| Compound | Method | Remark | Result |
|---|---|---|---|
| single-atom Au adsorbate on free-standing puckered GeSe monolayer | HSE | such sites, shapes and spins missed their lab check | height of the Au atom above the outermost atomic plane (q = 0) 1.29 Å; Bader charge of Au for the defect in charge state 0 -0.27 e; M_tot (spin only, q = -1) 0.0 Bohr magnetons; shortest Au–Ge interatomic distance at charge -1 2.52 Å; height of the Au atom above the outermost atomic plane (q = -1) 1.38 Å; Bader charge of Au for the defect in charge state -1 -0.45 e |
| an adatom of Au on free-standing monolayer antimonene (buckled honeycomb) | HSE | such sites, shapes and spins missed their lab check | height of the Au atom above the outermost atomic plane (q = 0) 0.26 Å; Bader charge of Au for the defect in charge state 0 -0.52 e; M_tot (spin only, q = -1) 0.0 Bohr magnetons; shortest Au–Sb interatomic distance at charge -1 2.62 Å; Bader charge of Au for the defect in charge state -1 -0.54 e |